We ran HSE06 on AlFeY₃S₇ (No. 173) and found that its electronic dielectric constant is 6.31, its refractive index n is 2.51, its birefringence δ is 0.030, its normal-incidence reflectance below the band gap is 0.185 and its αel is 37.6 Å³ per formula unit.

When Sc₂YN₃ (No. 164) is calculated with r2SCAN, the electronic dielectric constant is 10.2, the ionic part of the relative permittivity is 49.0, the refractive index n is 3.19, the birefringence δ is 0.024, the normal-incidence reflectance below the band gap is 0.274 and the αel is 13.5 Å³ per formula unit.

We ran HSE06 on Al₂CaBa₂As₄ (No. 12) and found that its electronic dielectric constant is 8.69, its refractive index n is 2.95, its birefringence δ is 0.158, its normal-incidence reflectance below the band gap is 0.243 and its αel is 41.3 Å³ per formula unit.

We ran r2SCAN on Cu2CdSiTe2S2 (Fmm2) and found that its electronic dielectric constant is 8.75, its ionic part of the relative permittivity is 3.08, its refractive index n is 2.96, its birefringence δ is 0.195, its normal-incidence reflectance below the band gap is 0.245 and its αel is 32.1 Å³ per formula unit.

When Ba₃Te₂S (No. 71) is calculated with r²SCAN and r²SCAN+rVV10, the electronic dielectric constant is 5.13, the ionic part of the relative permittivity is 9.20, the refractive index n is 2.26, the birefringence δ is 0.008, the normal-incidence reflectance below the band gap is 0.150 and the αel is 32.8 Å³ per formula unit.

When FeSb2O4 (P42/mbc) is calculated with HSE06, the electronic dielectric constant is 4.35, the refractive index n is 2.09, the birefringence δ is 0.071, the normal-incidence reflectance below the band gap is 0.124 and the αel is 14.1 Å³ per formula unit.

We ran r2SCAN on MgZn₃C₄O₁₂ (No. 148) and found that its electronic dielectric constant is 3.09, its ionic part of the relative permittivity is 5.70, its refractive index n is 1.76, its birefringence δ is 0.218, its normal-incidence reflectance below the band gap is 0.075 and its αel is 18.3 Å³ per formula unit.

When CaYCuSe3 (Cmcm) is calculated with r2SCAN, the electronic dielectric constant is 7.07, the ionic part of the relative permittivity is 9.50, the refractive index n is 2.66, the birefringence δ is 0.145, the normal-incidence reflectance below the band gap is 0.205 and the αel is 22.3 Å³ per formula unit.